First-principles data

Ge2 La1 Mg1 Pt1 in I-4m2, No. 119
functional: r2SCAN meta-GGA
unit-cell edge length a: 4.253 angstrom
lattice parameter c: 11.08 angstrom

Ga1 Os4 in I4/m, No. 87
functional: DFT (PBEsol)
average volume per atom: 14.0 A^3/atom

silver tetrathioarsenate in Pmn2_1, No. 31, (100) slab, thickness t = 7.7 Å
functional: MS0
E_vac − E_VBM: 5.95 eV

ordered AlAs0.375P0.125Sb0.5 in R-3m, No. 166
functional: LAK
calculated band-gap energy: 0.00 eV

Ag5 Cu1 Sn2 in Fmm2, No. 42, point defect Zn_Ag (site 2 of 5), substitution level 1/20
functional: r2SCAN meta-GGA
unit-cell edge length a: 9.343 angstrom
lattice parameter b: 11.93 angstrom
lattice parameter c: 10.36 angstrom
⟨dNN⟩ (dopant site, 12-fold coordination): 2.950 angstrom
volume change per atom: -0.269 %

La6 N1 O5 in C2/m, No. 12, (010) slab, thickness t = 10.9 Å
functional: r2SCAN+rVV10
density of electronic states g(E) within roughly 0.2 eV on either side of the Fermi level: 0.618 states/eV per atom

TaCuGe in Pnma, (001) surface, 11.1 Å film
functional: HSE12s+SOC
remark: doubtful: it includes the strain energy of another functional's geometry
surface energy γ: 2.17 J m⁻²

Ag2 Au4 Ca1 in I4/mmm, No. 139, (101) slab, thickness t = 8.5 Å
functional: HSE06 hybrid DFT
calculated band-gap energy: 0.00 eV

La6AlBi in P4/mmm, neutral La vacancy (next to 4 Bi and 8 La), 32-atom cell, from the pure elements
functional: DFT (PBEsol)
ΔEf: 1.32 eV

trititanium aluminide in I4/mmm, No. 139, (100) slab, thickness t = 7.9 Å
functional: DFT-LDA
density of electronic states g(E) within roughly 0.2 eV on either side of the Fermi level: 1.372 states/eV per atom

Au1 Pt6 Rh1 in P4/mmm, No. 123
functional: PBEsol+DMFT
highest long-lived on-site d-electron moment in the paramagnetic (PM) phase: 0.386 μB
largest equal-time local magnetic moment of any d shell: 1.314 μB

scheelite-type CaMoO4 in I41/a, Pd substituting for Mo, 1 in 4
functional: DFT-LDA
remark: doubtful: it includes the strain energy of another functional's geometry
substitutional energy: 11.09 eV